{"formula": "MgCu2SiS3Se", "sg": "Cm", "case": "O substituting for S (site 1 of 2), 1 in 15", "xc": "r²SCAN", "calculated largest energy gap near the Fermi level [eV]": 1.847, "calculated energy separation between the highest filled and lowest empty states [eV]": 1.847}
{"formula": "Ba3SrNb2O9", "sg": "P-3m1", "case": "Lu substituting for Nb, 1 in 4", "xc": "HSE06", "calculated largest energy gap near the Fermi level [eV]": 2.030, "calculated energy separation between the highest filled and lowest empty states [eV]": 1.567, "cell spin magnetic moment [μB]": 2, "largest local magnetic moment (spin contribution) [μB]": 0.654}
{"formula": "germanium disulfide", "sg": "P4_2/nmc", "xc": "HSE06+D3", "calculated largest energy gap near the Fermi level [eV]": 2.407, "calculated energy separation between the highest filled and lowest empty states [eV]": 2.407, "measured": "GeS2 (phase not stated): band gap = 3.4 eV"}
{"formula": "La3CdAlS7", "sg": "P6_3", "case": "neutral sulfur self-interstitial, supercell of 24 atoms", "xc": "r²SCAN", "calculated largest energy gap near the Fermi level [eV]": 1.997, "calculated energy separation between the highest filled and lowest empty states [eV]": 1.997}
{"formula": "magnesium sesquicarbide", "sg": "C2/m", "xc": "HSE06", "calculated largest energy gap near the Fermi level [eV]": 2.357, "calculated energy separation between the highest filled and lowest empty states [eV]": 2.357}
{"formula": "Al6Ge5", "sg": "R-3c", "xc": "HSE06", "calculated largest energy gap near the Fermi level [eV]": 0.832, "calculated energy separation between the highest filled and lowest empty states [eV]": 0.832}
{"formula": "CsCdN3O6", "sg": "R3", "case": "neutral vacant nitrogen site, supercell of 33 atoms", "xc": "r²SCAN", "calculated largest energy gap near the Fermi level [eV]": 1.251, "calculated energy separation between the highest filled and lowest empty states [eV]": 1.251}
{"formula": "In2Al6AsSb7", "sg": "P3m1", "case": "neutral Sb-on-In antisite (next to 3 As and 1 Sb), 48-atom cell", "xc": "HSE06", "calculated largest energy gap near the Fermi level [eV]": 0.874, "calculated energy separation between the highest filled and lowest empty states [eV]": 0.874}
{"formula": "AgInSnTe4", "sg": "I-4", "case": "sulfur replacing tellurium, sublattice concentration 1/20", "xc": "DD-r²SCANH", "calculated largest energy gap near the Fermi level [eV]": 1.433, "calculated energy separation between the highest filled and lowest empty states [eV]": 1.433}
{"formula": "Rb2MgZnF6", "sg": "P4/mmm", "case": "neutral magnesium self-interstitial, supercell of 30 atoms", "xc": "HSE12s", "calculated largest energy gap near the Fermi level [eV]": 4.968, "calculated energy separation between the highest filled and lowest empty states [eV]": 4.968}
{"formula": "CdHgZnSe3", "sg": "P1", "xc": "r²SCAN", "calculated largest energy gap near the Fermi level [eV]": 0.598, "calculated energy separation between the highest filled and lowest empty states [eV]": 0.598}
{"formula": "KNaC2", "sg": "Pnma", "case": "cesium replacing potassium, sublattice concentration 1/8", "xc": "r²SCAN", "calculated largest energy gap near the Fermi level [eV]": 4.339, "calculated energy separation between the highest filled and lowest empty states [eV]": 4.339}
{"formula": "Y2O2BrI", "sg": "P4mm", "case": "tellurium replacing bromine, sublattice concentration 1/4", "xc": "HSE06+D3(BJ)", "calculated largest energy gap near the Fermi level [eV]": 2.742, "calculated energy separation between the highest filled and lowest empty states [eV]": 0.809, "cell spin magnetic moment [μB]": 1}
{"formula": "CuIn2AsS2", "sg": "I-4m2", "xc": "PBEsol0", "remark": "doubtful", "calculated largest energy gap near the Fermi level [eV]": 1.282, "calculated energy separation between the highest filled and lowest empty states [eV]": 1.282}
{"formula": "Ti3SiO8", "sg": "Cm", "case": "neutral O vacancy (site 6 of 8), 36-atom cell", "xc": "HSE06", "calculated largest energy gap near the Fermi level [eV]": 3.226, "calculated energy separation between the highest filled and lowest empty states [eV]": 0.519, "cell spin magnetic moment [μB]": 2, "largest local magnetic moment (spin contribution) [μB]": 0.462}
{"formula": "CrGe2F6", "sg": "P-1", "case": "neutral F vacancy (site 2 of 3), 36-atom cell", "xc": "BEEF-vdW", "remark": "doubtful", "calculated largest energy gap near the Fermi level [eV]": 0.370}
{"formula": "Pb6Sn2Se7Te", "sg": "Pm", "case": "neutral Se vacancy (site 1 of 7), 32-atom cell", "xc": "HSE06", "calculated largest energy gap near the Fermi level [eV]": 0.556, "calculated energy separation between the highest filled and lowest empty states [eV]": 0.556}
{"formula": "Sr4BiTe2Br", "sg": "I4/mmm", "case": "neutral vacant bromine site, supercell of 32 atoms", "xc": "DD-RSH-CAM", "calculated largest energy gap near the Fermi level [eV]": 0.998, "calculated energy separation between the highest filled and lowest empty states [eV]": 0.998, "cell spin magnetic moment [μB]": 1, "largest local magnetic moment (spin contribution) [μB]": 0.030}
{"formula": "HfSnPtS6", "sg": "P3m1", "xc": "N12-SX", "calculated largest energy gap near the Fermi level [eV]": 1.586, "calculated energy separation between the highest filled and lowest empty states [eV]": 1.586}
{"formula": "RbLi2YCl6", "sg": "R-3", "case": "neutral Y interstitial, 40-atom cell", "xc": "optPBE-vdW", "calculated largest energy gap near the Fermi level [eV]": 4.177, "calculated energy separation between the highest filled and lowest empty states [eV]": 0.402}
{"formula": "Mg3InAlN4", "sg": "Cc", "case": "neutral N vacancy (next to 2 Al and 3 Mg), 36-atom cell", "xc": "BEEF-vdW", "calculated largest energy gap near the Fermi level [eV]": 1.434, "calculated energy separation between the highest filled and lowest empty states [eV]": 0.000}
{"formula": "Ba4Hf3O10", "sg": "I4/mmm", "xc": "r²SCANh", "calculated largest energy gap near the Fermi level [eV]": 5.021, "calculated energy separation between the highest filled and lowest empty states [eV]": 5.021}
{"formula": "W2Se3Te", "sg": "P3m1", "xc": "vdW-DF-cx", "calculated largest energy gap near the Fermi level [eV]": 0.557, "calculated energy separation between the highest filled and lowest empty states [eV]": 0.557}
{"formula": "Ba4Sr4Ge4AsSe15", "sg": "Cm", "xc": "HISS", "calculated largest energy gap near the Fermi level [eV]": 1.266, "calculated energy separation between the highest filled and lowest empty states [eV]": 1.198, "largest local magnetic moment (spin contribution) [μB]": 0.404}
{"formula": "Y6UO12", "sg": "R-3", "case": "neutral vacant yttrium site, supercell of 38 atoms", "xc": "PBEsol", "calculated largest energy gap near the Fermi level [eV]": 1.528, "calculated energy separation between the highest filled and lowest empty states [eV]": 0.000}
{"formula": "In3Ga2AlAs6", "sg": "P2", "case": "Cd substituting for In (site 2 of 2), 1 in 6", "xc": "r²SCAN", "calculated largest energy gap near the Fermi level [eV]": 0.509, "calculated energy separation between the highest filled and lowest empty states [eV]": 0.000}
{"formula": "CaBi2O6", "sg": "P-31m", "case": "Ba substituting for Ca, 1 in 6", "xc": "DSH", "calculated largest energy gap near the Fermi level [eV]": 3.795, "calculated energy separation between the highest filled and lowest empty states [eV]": 3.795}
{"formula": "CsRbSn2O3", "sg": "R-3m", "case": "neutral vacant tin site, supercell of 28 atoms", "xc": "DD-r²SCANH", "remark": "doubtful: a hybrid seldom loses a moment, so this one has probably kept a false state from its start", "calculated largest energy gap near the Fermi level [eV]": 2.486, "cell spin magnetic moment [μB]": 0.000, "largest local magnetic moment (spin contribution) [μB]": 0.000}
{"formula": "PbBiPO5", "sg": "P-1", "case": "germanium replacing phosphorus, sublattice concentration 1/6", "xc": "HSE06", "calculated largest energy gap near the Fermi level [eV]": 3.088, "calculated energy separation between the highest filled and lowest empty states [eV]": 1.110, "cell spin magnetic moment [μB]": 1, "largest local magnetic moment (spin contribution) [μB]": 0.202}
{"formula": "Lu2AlNbO7", "sg": "Cm", "case": "neutral Lu vacancy, 33-atom cell", "xc": "mBEEF", "calculated largest energy gap near the Fermi level [eV]": 3.275, "calculated energy separation between the highest filled and lowest empty states [eV]": 0.741}
{"formula": "MgSn3Zn4O8", "sg": "Pm", "case": "N substituting for O (site 8 of 8), 1 in 16", "xc": "r²SCAN+D3(BJ)", "calculated largest energy gap near the Fermi level [eV]": 1.013, "calculated energy separation between the highest filled and lowest empty states [eV]": 0.700}
{"formula": "Li2YBiTe4", "sg": "P2/m", "xc": "HSE06", "calculated largest energy gap near the Fermi level [eV]": 1.808, "calculated energy separation between the highest filled and lowest empty states [eV]": 1.808}